single Cu adatom on a bare TiO₂ anatase (101) slab
functional: HSE06//r²SCAN+rVV10
remark: the same calculation in r2SCAN+rVV10 missed its lab check on barriers; the program warned about an electronic state
hopping diffusion barrier E_hop along the lowest-barrier direction: 1.005 eV

O-vacancy defect with NH added, near the a-HfO₂/a-InGa₃Zn₂O₈ heterointerface, 0.2 Å from interface 1 on the amorphous HfO₂ side
functional: HISS
remark: one site in one model; the passivant doesn't stay bonded at the defect; includes a wider rearrangement of the stack; the same calculation in HSE06 missed its lab check
thermodynamic charge-state transition energy (+6/+5) measured from the valence band top of amorphous InGa₃Zn₂O₈: 2.06 eV
thermodynamic charge-state transition energy (+5/+4) measured from the valence band top of amorphous InGa₃Zn₂O₈: 2.27 eV

the aqueous oxidation of the Si-Sn bond of SiH2(OH)-SnH3 (a cluster model of SiGeSn) by HO2⁻, 3 further explicit waters, etchant at 1 mol/L, multistep oxidation
functional: ωB97M-V/SMD//B3LYP-D4
remark: this method missed its lab check; the change with temperature is unreliable
free energy of activation ΔG_act (80 °C, max. rise from reactants or any prior minimum): 33.0 kJ/mol
common logarithm of the transition-state theory (TST) rate per bond per second in 1 molar etchant at 80 °C: 8.0

an extra Ni atom in amorphous HfAl2O5, charge +2, Fermi level at mid-gap, mean over cells' lowest sites
functional: r²SCAN+rVV10 on r²SCAN geometries
remark: not checked against measurements; a learned potential made the glass; the glass settled further in some cells
formation energy in the Ni-rich limit (bulk Ni reference): 0.86 eV
solution energy (atomic Ni reference): -3.99 eV

ZrN in Fm-3m, under a constant hydrostatic pressure of 4 GPa, in tension along [111], other stresses relaxed, stress and strain counted from the hydrostatic state
functional: r2SCAN meta-GGA
lowest vibrational frequency of a small supercell strained 15% in tension (rigid translations removed, imaginary shown as negative): 2.72 THz
lowest vibrational frequency of a small supercell strained 20% in tension (rigid translations removed, imaginary shown as negative): 0.90 THz

IrSi in #62, diffusion of interstitial aluminum, lattice parameters b < a < c
functional: RPBE on r²SCAN geometries
remark: not checked against measurements
diffusion barrier along [010]: 0.48 eV
migration energy in the (100) plane: 0.76 eV
migration barrier in all three dimensions: 1.34 eV
transition-state solution energy of Al, highest saddle, vs. elemental bulk Al: 1.66 eV

gaseous MoCp2Cl2, name: dichlorobis(cyclopentadienyl)molybdenum
functional: binary-encounter-Bethe (BEB) theory on G0W0 levels//ωB97X-D3(BJ)
remark: not checked against measurements
electron-impact ionization rate constant (Maxwellian EEDF, Te = 2 eV): 2.1e-15 m³/s
electron-impact ionization rate constant (Maxwellian EEDF, Te = 3 eV): 1.3e-14 m³/s
electron-impact ionization rate constant (Maxwellian EEDF, Te = 5 eV): 6.8e-14 m³/s
electron-impact ionization rate constant (Maxwellian EEDF, Te = 10 eV): 3e-13 m³/s

amorphous In-Zn-O with In:Zn = 2:1, O atom (neighbours Zn at 2.05 Å (which has 4 O), In at 2.05 Å (5 O), Zn at 2.07 Å (4 O), In at 2.28 Å (5 O); 2.5 Å from the defect) at an O vacancy (charge +2; the missing O was bonded to 1 In and 3 Zn; nearest metals Zn at 2.0 Å, Zn at 2.0 Å, Zn at 2.3 Å, In at 2.7 Å and In at 3.3 Å), broadened by 1 eV, energy scale aligned to the experimental peak of ZnO
functional: LAK with a full core hole on r²SCAN geometries
remark: such values missed their lab check; a learned potential made the glass
X-ray absorption onset E_onset at the O K edge (0.25 Mb criterion): 531.11 eV
O K-edge XAS centroid (528–548 eV): 538.15 eV
O K-edge NEXAFS peak position (1st of 3): 534.0 eV
position of the 2nd of 3 oxygen K-edge absorption peaks: 535.8 eV
energy position of peak 3 of 3 in the O K-edge absorption spectrum: 544.2 eV

InAs in #216, uniaxial tension along [100] superimposed on a constant hydrostatic pressure of 8 GPa, other stress components relaxed, stress and strain relative to the hydrostatic state
functional: DFT (PBEsol)
true tensile stress at 1% strain: 0.45 GPa
true tensile stress at 2.5% strain: 1.18 GPa
true tensile stress at 5% strain: 2.53 GPa
true tensile stress at 7.5% strain: 4.10 GPa
true tensile stress at 10% strain: 5.80 GPa
true tensile stress at 12.5% strain: 7.63 GPa

Hf substituted for one Mo atom 4.6 Å beneath the Mo/Si-terminated tetragonal MoSi₂(110) surface
functional: rev-vdW-DF2
remark: this method missed its lab check on pure metals
substitution energy of Hf for Mo relative to bulk Hf and bulk Mo: 0.91 eV

gas-phase dissociation Ge(NH2)(dmamp) → Ge(dmamp) + NH2, dmamp: 1-dimethylamino-2-methyl-2-propoxo
functional: PBE0-D3(BJ)//ωB97X-D3(BJ)
remark: not checked against measurements
energy required to break the bond at T = 0 K: 3.37 eV

[TiO(C₂H₃O₂)₂(H₂O)₂] = [Ti(C₂H₃O₂)₂(OH)₃]⁻ + H⁺ in aqueous solution, ligand, in any protonation state: acetate
functional: ωB97M-V/C-PCM//B3LYP-D4 with no outer waters and a literature proton hydration energy
remark: the same calculation in ωB97M-V/SMD missed its lab check
−log Ka at 25 °C: 2.2

a-Al₂O₃-coated a-InGaZnO₄, O vacancy with 2 N in place of 2 O beside it (charge +3; spin moment 1 μB; 0.5 Å into the amorphous Al2O3 from the interface; nearest its centre are N at 0.7 Å, N at 1.1 Å and Al at 2.0 Å) in a stack
functional: PBEsol on HSE06 geometries
remark: atoms' shifts narrowly missed their lab check; one small model of the interface; includes a wider rearrangement of the stack; an unsure alignment; atoms move off their sites
defect-induced initial-state ΔEB(Al 2p) for one atom at a distance of 2.0 Å from the defect center: 0.74 eV
defect-induced initial-state ΔEB(In 3d) for one atom at a distance of 2.3 Å from the defect center: 0.39 eV
defect-induced initial-state ΔEB(O 1s) for one atom at a distance of 2.5 Å from the defect center: 0.78 eV
defect-induced initial-state ΔEB(Zn 2p) for one atom at a distance of 2.5 Å from the defect center: 0.59 eV
defect-induced initial-state ΔEB(Al 2p) for one atom at a distance of 2.7 Å from the defect center: 0.21 eV
defect-induced initial-state ΔEB(O 1s) for one atom at a distance of 2.8 Å from the defect center: 1.37 eV

diamond-cubic Ge in Fd-3m, Al on Ge's site next to In on Ge's site, net spin 0 μB at charge 0 and 1 μB at charge -1
functional: HSE06 + one-dimensional multiphonon theory
remark: the pair isn't bound at some charges; the carrier changes its orbital on the way; from an extrapolated curve; near or past the s-wave limit, so it only shows fast capture; such values missed their lab check badly, and real capture can be far faster
direct multiphonon-emission cross section for valence-band hole capture at 300 K, q = -1: 2.6e-13 cm²
direct multiphonon-emission cross section for valence-band hole capture at 150 K, q = -1: 5.8e-13 cm²
direct multiphonon-emission cross section for valence-band hole capture at 450 K, q = -1: 1.6e-13 cm²
direct multiphonon rate coefficient for hole capture at T = 300 K into the defect with initial charge q = -1: 4.9e-06 cm³/s
thermal activation energy of σp near 300 K, hole capture by the defect in charge state -1: -0.03 eV

amorphous indium gallium zinc oxide with an atomic ratio of In:Ga:Zn = 1:2:1, O atom (bonded to 1 In and 2 Ga at 1.84 to 2.39 Å), undefected host, quenched structure no. 6
functional: LAK on r²SCAN geometries
remark: such values missed their lab check; a learned potential made the glass
¹⁷O quadrupole coupling constant (C_Q): 5.08 MHz

monoclinic HfO₂, pair made of a tantalum-on-hafnium substitution and an indium-on-hafnium substitution, charge +1, spin 1/2, about C1 symmetry, nucleus: O with 3 Hf at 2.04 to 2.19 Å, 2.7 Å from the atom with the most spin
functional: DD-PBE0 on HSE06 geometries
isotropic hyperfine parameter a for ¹⁷O: -11.0 MHz
¹⁷O anisotropic hfi parameter (A∥ − a)/2: -11.4 MHz
site spin magnetisation (Voronoi-cell integration): 0.066 electrons

layered hexagonal (held flat) Zn0.67Mg0.33O with Se on 4.17% of the anion sites, stress-free, one quasi-random Zn32Mg16O46Se2 cell
functional: DFT (PBEsol)
remark: not checked against measurements
unit-cell parameter a: 3.463 Å
lattice parameter c: 4.482 Å

5-fold site on the FeF₃(01-12) surface, reaction Fe* + F* + SiBr4(g) → FeBr* + SiFBr3(g) at a top Fe atom (originally bonded to 5 F), A = 1.33 nm² per surface cell
functional: r²SCAN+rVV10
remark: not checked against measurements; a state may be metastable
ligand-uptake reaction energy: -0.82 eV

gas-phase dissociation Cr(CO)4(SMe2)⁺ → Cr(CO)4⁺ + Me2S
functional: ωB97M-V//ωB97X-D3(BJ)
remark: not checked against measurements; far from the other functionals; the double hybrid and the other functionals disagree; a ground state's spin is unsure
0 K dissociation energy: 1.03 eV

interstitial H in amorphous In-Sn-Zn oxide (In:Sn:Zn = 4:1:1), 150-atom sample no. 2, Fermi level at the conduction band minimum, against ½H2
functional: HSE06 hybrid DFT
remark: a learned potential made the glass; not checked against measurements; includes a lasting rearrangement of the glass
minimum E_form over sites (q = -1, hydroxyl next to 2 trapped electrons): 0.59 eV

Os in #194, dissolved V
functional: optB86b-vdW on r²SCAN geometries
remark: the same calculation in r2SCAN missed its lab check on differences between solutes
equilibrium vacancy-mechanism diffusion activation energy Q, measured from its lowest-energy site: 6.34 eV

elementary step SiHCl₃* → Cl* + SiHCl₂* on an Si-terminated MnP-type RhSi(011) slab (lattice setting b < a < c) carrying 12.6 preadsorbed Si per nm², lateral cell area: 1.58 nm²
functional: harmonic transition-state theory on optB88-vdW//rev-vdW-DF2
remark: the same calculation in rev-vdW-DF2 missed its lab check on clean surfaces' barriers; the search may have missed a lower arrangement of the layer; the saddle is mainly another motion than the bond's breaking
log10 kf(200 °C) in s⁻¹: 8.0
log10 kf(300 °C) in s⁻¹: 8.7
log10 kf(400 °C) in s⁻¹: 9.3
base-10 logarithm of the reactive sticking coefficient at 300 °C: -2.7

reaction Co(acac)3(g) + 2 SiH4(g) → CoSi2(s) + 9/2 C2H2(g) + 6 CO(g) + 10 H2(g), acac: acetylacetonate
functional: RPBE//rev-vdW-DF2
remark: this method missed its lab check, putting depositions too far uphill
reaction energy from total electronic energies: 16.32 eV
reaction free energy at 200 °C with each gas at 1 bar: 2.09 eV
reaction free energy at 300 °C with each gas at 1 bar: -0.40 eV
reaction free energy at 400 °C with each gas at 1 bar: -2.91 eV

CH4 adsorbed on GaAs(100)-(2×2), ending in As-S pairs, coverage 0.78 per nm², intact
functional: RPBE-D3//r²SCAN+rVV10
remark: not checked against measurements
binding energy to the surface (negative if bound): -0.19 eV

amorphous In-Ga-Zn oxide (In:Ga:Zn = 1:3:2), O atom (bonded to 2 Ga and 1 Zn; 3.86 Å from the defect) at an O vacancy with one H 2.5 Å away (charge -1; as H on metal; the missing O was bonded to 2 In, 1 Ga and 1 Zn; the metals nearest to the vacant site are In at 1.8 Å, In at 1.9 Å, Ga at 2.3 Å, Zn at 2.5 Å and Zn at 3.7 Å)
functional: r2SCAN meta-GGA
remark: such values missed their lab check; a learned potential made the glass; metals trap two of the electrons, and in HSE06 such forms are almost never as stable as charge +1
¹⁷O quadrupole coupling constant (C_Q): -2.77 MHz
asymmetry ηQ of the quadrupole coupling tensor: 0.71

polar orthorhombic (Pca21) Hf0.5Zr0.5O2 with Sr on 6.25% of the cation sites and compensating vacancies on 3.12% of the O sites, (111) film at +2% biaxial strain, one quasi-random Hf15Zr15Sr2O62 cell
functional: DFT (PBEsol)
remark: not checked against measurements
unit-cell parameter a: 5.254 Å
unit-cell dimension along the b axis: 5.086 Å
lattice parameter c: 5.148 Å

pristine MgO(100) surface, ligand transfer O* + CF4 → O-CF3* + F*, which hands F to a top Mg atom (originally bonded to 5 O), A = 1.41 nm² per surface cell
functional: RPBE//r²SCAN+rVV10
remark: not checked against measurements
activation energy from the adsorbed state: 2.58 eV
saddle-point energy relative to the separated reactants: 2.75 eV
activation energy of the reverse reaction: 2.67 eV
maximum energy climb along the reaction path, from any state to a later one: 2.75 eV

Si₂H₆/NbSi₂(10-12) (Si termination, CH₃ precoverage 7.8 nm⁻²), lateral cell area: 1.53 nm²
functional: optB88-vdW//rev-vdW-DF2
remark: the same calculation in rev-vdW-DF2 missed its lab check on clean surfaces; the surface itself rearranges; an adsorbed state may be short-lived; it may split as it lands; may include a further rebuilding of the surface; it binds differently on the clean surface
ΔE_ads relative to the clean surface (positive = weaker adsorption): 0.39 eV

transition state of the gas-phase ligand exchange Ir(acac)(CO)2 + TiCl4 → IrCl(CO)2 + Ti(acac)Cl3, singlet path, step 2 of 2; acac: acetylacetonate
functional: ωB97X-D3(BJ)
interatomic distance R(Ir-O) for the bond cleaved during the reaction: 2.28 Å
MBO of the Ir–O bond that breaks in the reaction: 0.11
interatomic distance R(Ti-Cl) for the bond cleaved during the reaction: 2.46 Å
MBO of the Ti–Cl bond that breaks in the reaction: 0.66
Ir–Cl distance (bond formed in the reaction): 2.39 Å
bond order (Mayer) of the Ir–Cl bond formed on going from reactants to products: 0.47

free-standing ZrO₂ slab (parent phase: polar orthorhombic Pca21, orientation: (010), cation layers: 6), P ∥ c, 1 H₂O(ads) per face, 27 Å² cell
functional: HSE06 on r²SCAN+rVV10 geometries
remark: not checked against measurements; the bare film is only metastable; sensitive to the arrangement of H
IP − IP_bare (each from the bulk valence band edge and averaged over both faces): -0.70 eV

HfSiO₄ in #141, tin-on-hafnium substitution, charge +1, spin 1/2, about C1 symmetry, nucleus: Si with 4 O at 1.61 to 1.66 Å, 2.94 Å from the atom with the most spin
functional: PBEsol on HSE06 geometries
remark: the isotropic part lacks core polarization
²⁹Si isotropic hyperfine coupling constant: 10.6 MHz
b(²⁹Si) (A∥ = a + 2b): -0.44 MHz

Al(C2H5)2Cp adsorbed on Al/Cu-terminated η2-CuAl(001) (axes b < c < a)
functional: optB88-vdW//rev-vdW-DF2
remark: the same calculation in rev-vdW-DF2 missed its lab check on binding energies; an adsorbate's ring lies on the surface, and has nearly left its metal
Gibbs adsorption energy within the harmonic approximation at 200 °C and 10 Pa: -0.21 eV
Gibbs adsorption energy within the harmonic approximation at 300 °C and 10 Pa: 0.12 eV
Gibbs adsorption energy within the harmonic approximation at 400 °C and 10 Pa: 0.45 eV